Simulation summary

DFT-LDA gives trigonal GaAlNAs (space group #156) a density of states within about 0.2 eV of the Fermi level of 0.102 states/eV per atom.